DFT results

With PET-OMat-S (machine-learned potential), we obtain for Nb₂CrMn₃Co₆ (C2/m) a frequency of the lowest Γ-point optical mode (negative values denote imaginary frequencies) of 106.7 cm-1.